Simulation summary

We ran r2SCAN on Hf2TiRh (P4/mmm, No. 123) and found that its volume is 18.4 Å³/atom.
When LaPuO2Te (I4mm, No. 107) is calculated with r2SCAN, the volume is 21.5 Å³/atom.
We ran r2SCAN on RaMg2H6 (P4/mmm, No. 123) and found that its volume is 14.5 Å³/atom.
We ran r2SCAN on YSc3Se6 (P21/m, No. 11) and found that its volume is 23.8 Å³/atom.